{"compound": "2H-tin(IV) sulfide", "space_group": "P-3m1", "method": "PBE+D3(BJ)", "electron band mass [m₀]": 0.38}
{"compound": "nickel disilicide", "space_group": "Fm-3m", "method": "r²SCAN", "density of states within about 0.4 eV of the Fermi energy [states/eV per atom]": 0.268}